Compound	Method	Interlayer adhesion energy [meV/Å^2]	Interlayer spacing [Å]	Interlayer dipole step [eV]
SnSe$_2$/PtS$_2$ heterobilayer	r2SCAN+rVV10	13.6	3.35	-0.0739
WSSe on PtTeSe	r2SCAN+rVV10	16.2	3.49	-0.143